wurtzite ZnO (space group P63mc), Au on Zn's site, charge +1, Au relaxed off the site by HSE06 hybrid DFT → gold–oxygen separation (2 closest O atoms neighbouring Au or its initial position) 1.97 Å, Au–O stretching force constant for the 2 nearest O atoms among the neighbors of Au and of its initial site 16.1 eV/Å², Au–O distance (3rd to 4th nearest O among the neighbors of Au and of its initial site) 2.26 Å, Au–O stretching force constant for the 3rd to 4th nearest O among the neighbors of Au and of its initial site 2.1 eV/Å²